First-principles data

| formula | symmetry | system | functional | remark | E$_{surf}$ [J/m2] | expt. |
|---|---|---|---|---|---|---|
| rhombohedral AuCu$_3$OS (11-20) surface | R3m | 9.8 Å film | GGA-PBE | - | 0.41 | - |
| Cd2SnO4 | Pbam | (010) surface, 10.0 Å film | DFT-LDA | doubtful: it includes the strain energy of another functional's geometry | 1.28 | - |
| monoclinic CGeO$_2$Pt$_2$ (010) surface | Pc | 10.8 Å film | GGA-PBE | doubtful: it includes the strain energy of another functional's geometry | -0.13 | - |
| ilmenite-type zinc metagermanate (11-20) surface | R-3 | 7.5 Å film | MACE-MPA-0 (machine-learned potential) | - | 0.97 | - |
| ZrWN2 | P-6m2 | (11-20) surface, 3.6 Å film | BLYP | doubtful: it includes the strain energy of another functional's geometry | 0.83 | - |
| rhombohedral C$_2$VZr (11-20) surface | R-3m | 7.8 Å film | MACE-MPA-0 (machine-learned potential) | - | 2.54 | - |
| α-quartz silica (0001) surface | - | 9.1 Å film | r²SCAN | doubtful: it includes the strain energy of another functional's geometry | 2.57 | SiO2 (quartz, P3121): mean surface energy 0.78 J/m² (powder) |
| NbP | I41md | (110) surface, 3.5 Å film | WC | doubtful: it includes the strain energy of another functional's geometry | 2.37 | - |
| orthorhombic hafnium silicate (HfSiO$_4$) | Pmn2$_1$ | (100) surface plane, 4.5 Å film | GGA-PBEsol | - | 1.62 | - |
| B1 strontium oxide (001) surface | - | 15.6 Å film | GGA-PBE | - | 0.51 | - |
| rock-salt sodium chloride (001) surface | - | 8.4 Å film | GGA-PBEsol | - | 0.17 | surface energy 0.3 J/m² ((001) face, extrapolated to 0 K, cleavage or contact angle) |
| monoclinic As$_4$Ga$_3$In$_2$Sb (010) surface | Cm | 8.4 Å film | GGA-PBE | doubtful: it includes the strain energy of another functional's geometry | 0.46 | - |
| L11 CuPt (10-10) surface | R-3m | 6.2 Å film | CHGNet 0.3.0 (machine-learned potential) | - | 1.18 | - |
| orthorhombic Si$_4$TiZr (010) surface | Pmmn | 3.6 Å film | DFT-LDA | - | 1.88 | - |
| C49 titanium disilicide (001) surface | Cmcm | 7.2 Å film | MACE-MPA-0 (machine-learned potential) | - | 1.89 | - |
| tetragonal PbS$_2$Sn (110) surface | P4/mmm | 8.8 Å film | GGA-PBEsol | - | 0.32 | - |
| Ca2NF | R-3m | (11-20) surface, 7.1 Å film | PBEsol+D3(BJ) | doubtful: it includes the strain energy of another functional's geometry | 1.49 | - |
| orthorhombic HfNTi (010) surface | Cmmm | 3.7 Å film | r²SCAN | - | 2.71 | - |
| cuprite-type silver oxide (111) surface | - | 10.9 Å film | GGA-PBEsol | - | 0.59 | - |
| hexagonal C$_2$InSbTi$_4$ (11-20) surface | P-6m2 | 6.4 Å film | PET-MAD-S 1.6 (machine-learned potential) | - | 2.09 | - |
| iridarsenite (iridium diarsenide) | - | (001) surface plane, 5.7 Å film | GGA-PBE | doubtful: it includes the strain energy of another functional's geometry | 1.14 | - |
| hexagonal CoCu (10-10) surface | P6$_3$/mmc | 4.3 Å film | PET-OMat-S (machine-learned potential) | - | 1.78 | - |
| orthorhombic AlN$_3$Sc$_2$ (100) surface | Cmc2$_1$ | 5.3 Å film | PET-OMat-S (machine-learned potential) | - | 1.43 | - |
| monoclinic Al$_3$As$_2$P (010) surface | Cc | 17.9 Å film | GGA-PBEsol | - | 0.90 | - |